Compound  Space group  Case  Functional  Theoretical width of the largest electronic gap close to EF [eV]  Theoretical electronic gap between occupied and empty levels [eV]
LaInO3 (lanthanum indate)  P63/mmc  substitutional Y impurity at the La site (Y_La), substituted fraction x = 1/6  r²SCAN+D3(BJ)-ATM  2.703  2.703
Al3Ga2In3P8  Pm  -  BEEF-vdW  1.360  1.360
KAgCO3 (potassium silver carbonate)  Pcca  substitutional Ge impurity at the C site (Ge_C), with 25% germanium  DD-RSH-CAM  5.048  5.048
In7AlP4As4  Pm  -  PBEsol  0.216  0.216